Computed values

Calculations on Sn3Ge5S8 (space group Cm) (Cm order with 12% unlike pairs) with MACE-MPA-0 (machine-learned potential) yield an energy measured from that of the Cm ordering with an unlike-pair fraction of 25% of -1.150 meV/atom.